Simulation summary

AlMnNiRu (F-43m, #216) by hybrid DFT (HSE06) → density of states N(E) averaged over approximately EF ± 0.2 eV 0.350 states/eV per atom, DOS spin polarization near EF 26.37 %, shear modulus (VRH average) 96.00 GPa, Young's modulus (Voigt–Reuss–Hill average) 241.0 GPa, elastic stiffness constant C11 258.3 GPa, elastic stiffness constant C12 116.7 GPa
La4CS2 (Cmmm) by optB88-vdW → density of states N(E) averaged over approximately EF ± 0.2 eV 0.711 states/eV per atom